DFT results

compound, symmetry, case, method, remark, result
GaN (gallium nitride), -, "substitutional Be impurity at the Ga site next to a substitutional Si impurity at the Ga site, charge 0, Cs symmetry, local vibrational mode: the 8th highest of 9, in a phonon gap", r²SCAN, -, mode kinetic energy fraction on N at 1.76 Å from the defect's Si 0.03; vibration angle of the defect's Si atom with respect to the c-axis 89 °
4H-silicon carbide, -, "Si-on-C antisite next to an interstitial N atom, 4H polytype, charge +1, C1 symmetry, local vibrational mode: the 5th highest of 5, in a phonon gap", r²SCAN, -, greater of the fractional contributions to the mode kinetic energy from the 2 Si neighbours 1.69 Å away from the N of the defect 0.19; fraction of the mode's kinetic energy localized on the defect's Si atom 0.18; lesser of the fractional contributions to the mode kinetic energy from the 2 Si neighbours 1.69 Å away from the N of the defect 0.12; fractional contribution to the mode kinetic energy from a C neighbour 2.10 Å away from the Si of the defect 0.07; proportion of the vibrational mode's kinetic energy localised on one silicon atom 2.18 Å from the defect's silicon 0.05; fractional contribution to the mode kinetic energy from a C atom in the neighbourhood of the defect 0.04
zinc-blende GaAs, F-43m, "C on As's site next to Se on As's site, charge 0, Cs symmetry, local vibrational mode: the 3rd highest of 3, mainly a stretch of Ga-C", r²SCAN, -, fraction of the mode's kinetic energy localized on the defect's C atom 0.94; fractional contribution to the mode kinetic energy from a Ga neighbour 2.07 Å away from the C of the defect 0.04; vibration angle of the defect's C atom from a ⟨111⟩ direction 6 °
C, Fd-3m, "Sn on C's site next to interstitial C, charge -1, Cs symmetry, local vibrational mode: the 5th highest of 5 found about its light atoms, mostly of atoms other than the defect's C", r²SCAN, "the defect has a further local mode, which wasn't calculated", fraction of the mode's kinetic energy on a nearby C atom (3rd largest contribution among 3 such atoms) 0.02
ZnTe (zinc telluride), -, "substitutional N impurity at the Te site next to a vacancy on the Te sublattice, charge +1, Cs symmetry, local vibrational mode: the 3rd highest of 6 found about its light atoms, mainly a stretch of Zn-N", r²SCAN, the structure may be metastable in r2SCAN; further local modes may be missing, fraction of the mode's kinetic energy localized on the defect's N atom 0.91; fractional contribution to the mode kinetic energy from a Zn neighbour 2.01 Å away from the N of the defect 0.06; vibration angle of the defect's N atom from a ⟨111⟩ direction 9 °
zinc-blende InP, F-43m, "interstitial O, charge 0, C1 but nearly Cs symmetry, local vibrational mode: the 4th highest of 5 found about its light atoms, mostly of atoms other than the defect's O", r²SCAN, "the defect has a further local mode, which wasn't calculated; may lie within the host's longitudinal optical band", fractional contribution to the mode kinetic energy from a P neighbour 1.58 Å away from the O of the defect 0.65; fraction of the mode's kinetic energy on a nearby In atom (larger contribution of 2 such atoms) 0.04; mode kinetic energy fraction on the smaller contributor of 2 nearby In atoms 0.03
AlN (aluminum nitride), -, "substitutional B impurity at the Al site next to a substitutional Si impurity at the Al site, charge 0, C1 symmetry, local vibrational mode: the highest of 3, mainly a stretch of N-Si", r²SCAN, -, mode kinetic energy fraction on N at 1.69 Å from the defect's Si 0.68; fraction of the mode's kinetic energy localized on the defect's Si atom 0.21; vibration angle of the defect's Si atom with respect to the c-axis 69 °
α-quartz GeO2, P3121, "Y on Ge's site next to interstitial H, charge 0, C1 symmetry, local vibrational mode: the highest of 4, mainly a stretch of O-H", r²SCAN, -, fraction of the mode's kinetic energy localized on the defect's H atom 0.94; mode kinetic energy fraction on O at 0.98 Å from the defect's H 0.06; vibration angle of the defect's H atom with respect to the c-axis 75 °
GaSb (gallium antimonide), -, "substitutional S impurity at the Sb site, charge +1, Td symmetry, local vibrational mode: the only one, mostly of atoms other than the defect's S, in a phonon gap", r²SCAN, -, greater of the fractional contributions to the mode kinetic energy from the 2 Ga neighbours 2.56 Å away from the S of the defect 0.16; greater of the fractional contributions to the mode kinetic energy from the 2 Ga neighbours 2.55 Å away from the S of the defect 0.14; lesser of the fractional contributions to the mode kinetic energy from the 2 Ga neighbours 2.55 Å away from the S of the defect 0.14; lesser of the fractional contributions to the mode kinetic energy from the 2 Ga neighbours 2.56 Å away from the S of the defect 0.13
zinc-blende GaP, F-43m, "Mg on Ga's site next to interstitial H, charge 0, Cs symmetry, local vibrational mode: the 4th highest of 6, mainly a stretch of P-Mg", r²SCAN, the cell may be too small, fraction of the mode's kinetic energy localized on the defect's Mg atom 0.44; fractional contribution to the mode kinetic energy from a P neighbour 2.42 Å away from the Mg of the defect 0.27; greater of the fractional contributions to the mode kinetic energy from the 2 P neighbours 2.39 Å away from the Mg of the defect 0.12; lesser of the fractional contributions to the mode kinetic energy from the 2 P neighbours 2.39 Å away from the Mg of the defect 0.11; vibration angle of the defect's Mg atom from a ⟨111⟩ direction 24 °
hafnon (hafnium silicate), -, "substitutional P impurity at the Si site next to a substitutional Ti impurity at the Hf site, charge 0, C2v symmetry, local vibrational mode: the highest of 2", r²SCAN, may lie within the host's longitudinal optical band, KE(O)/KE(mode) for O at 1.52 Å from defect P (higher ratio of 2 such atoms) 0.27; fraction of the mode's kinetic energy localized on the defect's P atom 0.26; fraction of the mode's kinetic energy on an O atom 1.52 Å from the defect's P (smaller fraction of 2 such atoms) 0.16; KE(O)/KE(mode) for O at 1.56 Å from defect P (higher ratio of 2 such atoms) 0.03; fraction of the mode's kinetic energy on an O atom 1.56 Å from the defect's P (smaller fraction of 2 such atoms) 0.03; vibration angle of the defect's P atom with respect to the c-axis 8 °
beta-Ga2O3, C2/m, "Si on Ga's site next to interstitial O, charge +1, at a 4-fold site of Ga and a 3-fold site of O, Cs symmetry, local vibrational mode: the highest of 5, mainly a stretch of O-O", r²SCAN, -, fraction of the mode's kinetic energy on one O atom 1.43 Å from the defect O atom 0.50; fraction of the mode's kinetic energy localized on the defect's O atom 0.46; fraction of the mode's kinetic energy localized on the defect's Si atom 0.02